Q: What does r2SCAN with HSE06 band edges give for Br on O's site in rhombohedral LaAlO3 (R-3c) (remark: a further charge may be stable; this method missed its lab check)?
A: The highest thermodynamically stable charge state is 1 e and the lowest stable charge state q is 0.00 e.

Task: estimate the r2SCAN with half a core hole result for an O atom (neighbours Ga at 1.91 Å (which has 4 O), Ga at 2.12 Å (4 O), In at 2.15 Å (5 O), In at 2.57 Å (6 O); 2.4 Å from the defect) at an O vacancy (charge 0; the missing O was bonded to 2 In and 2 Ga; nearest metals In at 1.9 Å, Ga at 1.9 Å, Ga at 2.4 Å, In at 2.4 Å and In at 3.6 Å) in a-In–Ga–Zn–O with cation ratio In:Ga:Zn = 2:3:1 (broadening of 1 eV, energy axis shifted so the ZnO peak matches experiment) (remark: not checked against measurements; a learned potential made the glass).
Answer: O K-edge σ_abs at peak 1 of 3 1.09 Mb, oxygen K-edge photoabsorption cross section at peak 2 of 3 1.05 Mb and O K-edge absorption cross section at the 3rd of 3 peaks 0.93 Mb

Task: estimate the LAK on r2SCAN geometries result for an O atom (bonded to 2 Ga and 1 Zn; 3.97 Å from the defect) at an O vacancy (charge +2; the missing O was bonded to 3 Ga; nearest metals Ga at 1.8 Å, Ga at 1.8 Å, Ga at 2.3 Å, Zn at 3.3 Å and Zn at 3.4 Å) in amorphous Ga-Zn oxide (Ga:Zn = 1:1) (remark: such values missed their lab check; a learned potential made the glass; includes a lasting rearrangement of the glass).
Answer: ¹⁷O C_Q 4.13 MHz

Q: What does r2SCAN give for Si hopping between interstitial positions in cubic wolfram (W) (Pm-3n, no. 223)?
A: The Bader charge of Si in the lowest-energy configuration is 0.00 e, the m_Si, lowest-energy state is 0 μB, the defect-induced volume change upon relaxation, lowest-energy state is 17.2 Å3 and the shortest Si-W distance in the lowest-energy state is 2.19 angstrom.

Q: What does r2SCAN give for an O atom (bonded to 1 Ga and 3 Zn at 1.86 to 2.30 Å) in amorphous gallium-zinc oxide (1:5 Ga:Zn) (melt-quench model no. 7, without defects) (remark: such values missed their lab check; a learned potential made the glass)?
A: The ¹⁷O C_Q is -2.97 MHz and the η (EFG) is 0.81.

Task: estimate the HSE06 result for an interstitial O atom near the interface of an Al2O3 layer on Ge(001) (0.1 Å into the amorphous Al2O3 from interface 2, the lower (001) face of Ge against Al2O3, bonded to 1 Al + 2 Ge at charge 0, bonded to 2 Ge at charge -2) (remark: one site in one model; a metastable level; includes a wider rearrangement of the stack; its rebonding leaves an atom further out short of a bond; the defect moves or rebonds away from this site; not converged with the cell's size; this method missed its lab check).
Answer: Fermi energy relative to the Ge VBM at which charge states -1 and -2 are equally stable 0.45 eV, trap level depth Ec − Et for the -1/-2 transition, relative to Ec of germanium 0.22 eV, E(-1/-2) − EV, with EV of amorphous Al2O3 2.70 eV and EC − Et (-1/-2, a-Al2O3) 2.73 eV

Q: What does ωB97M-V/C-PCM//B3LYP-D4 with no outer waters and a literature proton hydration energy give for the aqueous-phase deprotonation [TiO(C4H6O6)(H2O)4]²⁺ → [Ti(C4H5O6)(OH)2(H2O)2]⁺ + H⁺ + H2O (ligand, in any protonation state: L-tartrate) (remark: the same calculation in ωB97M-V/SMD missed its lab check)?
A: The pKa (25 °C) is -13.4.

Q: What does RPBE//rev-vdW-DF2 give for Ru(CO)2 adsorbed on Ru/Si-terminated CsCl-type RuSi(110) precovered with 8.2 SiCl per nm² (0.97 nm² cell) (remark: the same calculation in rev-vdW-DF2 missed its lab check on clean surfaces; the surface itself rearranges; the layer rearranges into a higher form than its reference, and a lower one may exist; the layer has a lower arrangement that the search missed; the search may have missed a lower arrangement of the layer; the layer is metastable)?
A: The formation energy taking Ru(s), CH4(g), H2O(g) and H2(g) as the reference states is 4.96 eV and the change in adsorption energy relative to the clean surface (positive = weaker binding) is 1.26 eV.